Simulation summary

α-cristobalite SiO2(101) with 4.9 single silanols per nm², band of the Hf-O stretch of OH bonded to Hf (the highest in wavenumber of 3 such; one mode per cell) at the reacting site after the step O-HfCl(OH)2* + H2O → O-Hf(OH)3* + HCl (earlier: HfCl4 binds at O-H and loses Cl as HCl, then H2O replaces the grafted group's Cl with OH, releasing HCl (twice)), 1.6 nm² cell | rev-vdW-DF2 (remark: the product may have lower forms) | average length of the bonds undergoing the stretching vibration: 1.928 Å
hydroxylated α-Al2O3(0001), with 15.3 bridging OH per nm², band of the symmetric Al-C stretch of CH3 bonded to Al (3 modes per cell) at the reacting site after the step O-SiMe3* + Al2Me6 → O-Al2Me5* + SiMe4 (earlier: SiMe3(NMe2) binds at O-H and loses NMe2 as HNMe2), 1.4 nm² cell | DFT (PBEsol) (remark: the product may have lower forms) | average length of the bonds undergoing the stretching vibration: 1.990 Å